Simulation summary

HSE06@PBE gives a (010)-oriented Li2ZnGeO4 surface (space group C2/m) (film thickness 7.3 Å) a conduction band minimum below the vacuum level of 3.20 eV.
r2SCAN+SOC gives the (0001) surface of Li2AuP (space group P63/mmc) (3.9 Å film) a VBM depth below vacuum of 1.46 eV.